First-principles data

| formula | system | method | remark | impurity segregation energy at its preferred segregation site, relative to its preferred site in bulk iridium (negative if bound) [eV] |
|---|---|---|---|---|
| O at the Σ5 (210)[001] symmetric tilt grain boundary in fcc Ir | 1.21 solute atoms per nm² | PBEsol | the same calculation in r2SCAN missed its lab check | -1.55 |